formula	system	theory	remark	BE(Ru 3d5/2) relative to the Fermi edge with single-line experimental calibration [eV]	Ru 3d5/2 binding energy shift relative to the substrate peak [eV]	Ru 3d5/2 initial-state shift vs. the substrate line [eV]	screening component of the substrate-referenced ruthenium 3d5/2 binding-energy shift [eV]
bare Ru(0001) slab	surface Ru atom (bonded to 9 Ru, and to 2 O of the adsorbate; 0.1 Å above the adsorbate-free surface's top heavy atom) beside reacted O2 (split into 2 × O (on Ru)), adsorption density 0.99 nm⁻²	r²SCAN ΔSCF on r²SCAN+rVV10 geometries	other products may be lower	280.15	0.15	0.28	-0.13